RbAuC2 (space group P4/mmm), (110) surface, 9.5 Å film / HSE06 / mean nearest-neighbour distance: 1.923 angstrom / slab thickness between the outermost nuclei: 6.418 angstrom / separation of the closest pair of atoms: 1.235 angstrom
BeHgS2(010) slab (space group Pmn21, #31), 7.6 Å film / HSE06 / mean nearest-neighbour distance: 2.192 angstrom / slab thickness between the outermost nuclei: 5.694 angstrom / separation of the closest pair of atoms: 2.058 angstrom
F6RhSr(11-20) slab (space group R-3m, #166), 3.6 Å film / r2SCAN / mean nearest-neighbour distance: 1.988 angstrom / slab thickness between the outermost nuclei: 2.578 angstrom / separation of the closest pair of atoms: 1.905 angstrom
Br6Li2Th (space group P-31m, #162), isolated sheet, 2 layers / r²SCAN+D3(BJ) / mean nearest-neighbour distance: 2.771 angstrom / separation of the outermost nuclei along the surface normal: 9.493 angstrom / mean interlayer d-spacing: 6.366 angstrom
GaHfV(100) slab (space group P4/nmm, #129), 9.2 Å film / r2SCAN / mean nearest-neighbour distance: 2.603 angstrom / slab thickness between the outermost nuclei: 7.537 angstrom / separation of the closest pair of atoms: 2.495 angstrom
As2Ga4InSb3(11-20) slab (space group R3m, #160), 8.5 Å film / r2SCAN / mean nearest-neighbour distance: 2.557 angstrom / slab thickness between the outermost nuclei: 7.160 angstrom / separation of the closest pair of atoms: 2.419 angstrom
SeTe2 (space group R3m, #160), isolated sheet, 2 layers / r²SCAN+D3(BJ) / mean nearest-neighbour distance: 2.890 angstrom / separation of the outermost nuclei along the surface normal: 9.958 angstrom / mean interlayer d-spacing: 6.502 angstrom
Pt3Sn4(110) slab (space group C2/m, #12), 8.0 Å film / r2SCAN / mean nearest-neighbour distance: 2.664 angstrom / slab thickness between the outermost nuclei: 7.121 angstrom / separation of the closest pair of atoms: 2.634 angstrom
AlPd2Sr(100) slab (space group Pmmn, #59), 8.6 Å film / r2SCAN / mean nearest-neighbour distance: 2.659 angstrom / slab thickness between the outermost nuclei: 6.577 angstrom / separation of the closest pair of atoms: 2.474 angstrom
Ga6Y(101) slab (space group P4/nbm, #125), 9.2 Å film / PBEsol / mean nearest-neighbour distance: 2.592 angstrom / slab thickness between the outermost nuclei: 8.696 angstrom / separation of the closest pair of atoms: 2.467 angstrom
CaNiSi2(001) slab (space group Cmcm, #63), 5.8 Å film / r2SCAN / mean nearest-neighbour distance: 2.508 angstrom / slab thickness between the outermost nuclei: 4.142 angstrom / separation of the closest pair of atoms: 2.267 angstrom
BaCdS2(001) slab (space group Pnma, #62), 13.8 Å film / PBEsol / mean nearest-neighbour distance: 2.631 angstrom / slab thickness between the outermost nuclei: 13.00 angstrom / separation of the closest pair of atoms: 2.445 angstrom
Ba2Nb2O7(110) slab (space group C2/m, #12), 12.4 Å film / HSE06 / mean nearest-neighbour distance: 1.970 angstrom / slab thickness between the outermost nuclei: 11.09 angstrom / separation of the closest pair of atoms: 1.800 angstrom
high-temperature BaGeO3(100) slab, 6.8 Å film / r2SCAN / mean nearest-neighbour distance: 1.907 angstrom / slab thickness between the outermost nuclei: 4.585 angstrom / separation of the closest pair of atoms: 1.695 angstrom
GaPdRhZn(110) slab (space group F-43m, #216), 8.5 Å film / r2SCAN / mean nearest-neighbour distance: 2.556 angstrom / slab thickness between the outermost nuclei: 6.711 angstrom / separation of the closest pair of atoms: 2.507 angstrom
N3VZr2(010) slab (space group Immm, #71), 8.9 Å film / PBEsol / mean nearest-neighbour distance: 2.132 angstrom / slab thickness between the outermost nuclei: 6.818 angstrom / separation of the closest pair of atoms: 2.041 angstrom
TlBr (space group Cmcm), sheet, 1 layer / r²SCAN+rVV10 / mean nearest-neighbour distance: 3.072 angstrom / separation of the outermost nuclei along the surface normal: 3.508 angstrom / a-axis lattice constant: 4.601 angstrom
ordered Mg0.5Zn0.5O, slab model of the (001) surface, about 12 Å thick ({110} on the underlying cubic axes), with Sn for the outermost Zn / PBEsol / mean nearest-neighbour distance: 2.094 angstrom / separation of the outermost nuclei along the surface normal: 11.26 angstrom / substituent–host NN distance in the slab: 2.190 angstrom
LiBaInCl6 (space group P312), (11-20) surface, 9.9 Å film / HSE06 / mean nearest-neighbour distance: 2.492 angstrom / slab thickness between the outermost nuclei: 9.274 angstrom / separation of the closest pair of atoms: 2.272 angstrom
MgNiTb(001) slab (space group Cmcm, #63), 5.9 Å film / PBEsol / mean nearest-neighbour distance: 2.600 angstrom / slab thickness between the outermost nuclei: 4.240 angstrom / separation of the closest pair of atoms: 2.453 angstrom
Ta (space group P63/mmc), (0001) surface, 5.0 Å film / r2SCAN / mean nearest-neighbour distance: 2.660 angstrom / slab thickness between the outermost nuclei: 4.293 angstrom / separation of the closest pair of atoms: 2.633 angstrom
Ba2IP(11-20) slab (space group R-3m, #166), 11.7 Å film / HSE06 / mean nearest-neighbour distance: 3.199 angstrom / slab thickness between the outermost nuclei: 9.548 angstrom / separation of the closest pair of atoms: 3.004 angstrom
CdCl2F2Rb2(100) slab (space group I4/mmm, #139), 11.4 Å film / HSE06 / mean nearest-neighbour distance: 2.544 angstrom / slab thickness between the outermost nuclei: 9.700 angstrom / separation of the closest pair of atoms: 2.234 angstrom
Rh2Co3Ni (space group P3m1), (11-20) surface, 3.9 Å film / PBEsol / mean nearest-neighbour distance: 2.340 angstrom / slab thickness between the outermost nuclei: 2.556 angstrom / separation of the closest pair of atoms: 2.214 angstrom
SrMgGe (space group Pnma), (100) surface, 7.8 Å film / r2SCAN / mean nearest-neighbour distance: 2.866 angstrom / slab thickness between the outermost nuclei: 8.507 angstrom / separation of the closest pair of atoms: 2.561 angstrom
Al2Cu5Si(100) slab (space group I4/mmm, #139), 3.8 Å film / r2SCAN / mean nearest-neighbour distance: 2.439 angstrom / slab thickness between the outermost nuclei: 2.106 angstrom / separation of the closest pair of atoms: 2.382 angstrom
Fe2MnNi(11-20) slab (space group P3m1, #156), 7.3 Å film / r2SCAN / mean nearest-neighbour distance: 2.436 angstrom / slab thickness between the outermost nuclei: 7.107 angstrom / separation of the closest pair of atoms: 2.398 angstrom
Pt2Se10Sn2Ti (space group C2/m, #12), isolated sheet, 2 layers / r²SCAN+D3(BJ) / mean nearest-neighbour distance: 2.557 angstrom / separation of the outermost nuclei along the surface normal: 9.143 angstrom / mean interlayer d-spacing: 5.955 angstrom
Cd4S4SeSn(11-20) slab (space group R3m, #160), 3.9 Å film / r2SCAN / mean nearest-neighbour distance: 2.531 angstrom / slab thickness between the outermost nuclei: 2.982 angstrom / separation of the closest pair of atoms: 2.396 angstrom
MnFe5Co2 (space group Cmm2), (010) surface, 9.9 Å film / PBEsol (remark: doubtful) / mean nearest-neighbour distance: 2.382 angstrom / slab thickness between the outermost nuclei: 7.993 angstrom / separation of the closest pair of atoms: 2.271 angstrom
Ca4FeO5(100) slab (space group I4/m, #87), 11.0 Å film / r2SCAN / mean nearest-neighbour distance: 2.202 angstrom / slab thickness between the outermost nuclei: 10.51 angstrom / separation of the closest pair of atoms: 2.042 angstrom
CoFe2Mn2(010) slab (space group Fmmm, #69), 3.9 Å film / PBEsol / mean nearest-neighbour distance: 2.271 angstrom / slab thickness between the outermost nuclei: 2.018 angstrom / separation of the closest pair of atoms: 2.079 angstrom